Simulation summary

W2CrMoO12 [Cm], sheet, 1 layer
functional: vdW-DF-C09
remark: doubtful
ionization potential: 7.77 eV